Mn (Cmcm), neutral B interstitial, 24-atom cell; HSE12s; DOS near EF (about ±0.4 eV): 0.683 states/eV per atom
SrPb₂O₂Cl₂ (No. 12), neutral Sr on the Pb site (Sr_Pb), 28 atoms per supercell; r²SCAN+rVV10; computed widest band gap in the vicinity of the Fermi level: 2.891 eV; computed energy separation between the highest filled and lowest empty states: 2.891 eV
Ag₄Al₇ (No. 12); r2SCAN; DOS near EF (about ±0.4 eV): 0.297 states/eV per atom
Mo2CoAl9 (P1); BEEF-vdW; DOS near EF (about ±0.4 eV): 0.514 states/eV per atom